{"formula": "potassium platinum selenide (K2PtSe2)", "sg": "Immm, No. 71", "xc": "vdW-DF-cx", "average volume per atom [Å3/atom]": 27}
{"formula": "MnReBr6", "sg": "Pnnm", "xc": "r2SCAN+U", "average volume per atom [Å3/atom]": 32}
{"formula": "ordered K1.5Li0.5PbO3", "sg": "C2/m, No. 12", "xc": "r2SCAN+rVV10", "formation enthalpy [eV/atom]": -1.5}
{"formula": "rubidium chromium oxide (RbCrO2)", "sg": "P6_3/mmc, No. 194", "xc": "r2SCAN+rVV10", "mass density [g/cm³]": 5.50, "energy above the lowest-energy combination of other phases [meV atom⁻¹]": 17, "E_coh per atom [eV/atom]": 4.66}